Simulation summary

vdW-DF3-opt2 run on Ti4SiC2 (Cmcm) finished: density of electronic states g(E) within roughly 0.4 eV on either side of the Fermi level = 0.513 states/eV per atom
HSE run on Co3NiP4 (Pm), Fe dopant on a Co site (site 1 of 3), 1 in 12 finished: density of electronic states g(E) within roughly 0.4 eV on either side of the Fermi level = 0.308 states/eV per atom
HSE run on GdCoSi3 (I4mm) finished: density of electronic states g(E) within roughly 0.4 eV on either side of the Fermi level = 0.245 states/eV per atom, spin polarisation of the electronic states near the Fermi level = 3.11 %, largest single-site spin moment (m_max) = 7.069 Bohr magnetons
HSEsol run on Ca2Pt3Cu (R-3m), neutral Ca vacancy, 24-atom cell finished: density of electronic states g(E) within roughly 0.4 eV on either side of the Fermi level = 0.367 states/eV per atom
GGA-PBEsol run on MnNi6Ga (P4/mmm) finished: density of electronic states g(E) within roughly 0.4 eV on either side of the Fermi level = 1.056 states/eV per atom, spin polarisation of the electronic states near the Fermi level = 3.65 %, largest single-site spin moment (m_max) = 3.007 Bohr magnetons
HSE run on La2PdAs2 (P63/mmc) finished: density of electronic states g(E) within roughly 0.4 eV on either side of the Fermi level = 0.156 states/eV per atom
v2-sregTM run on antiperovskite La3InO finished: density of electronic states g(E) within roughly 0.4 eV on either side of the Fermi level = 0.688 states/eV per atom
HSE run on La6NSe3S2 (C2/m), neutral La vacancy (site 2 of 2), 36-atom cell finished: density of electronic states g(E) within roughly 0.4 eV on either side of the Fermi level = 0.314 states/eV per atom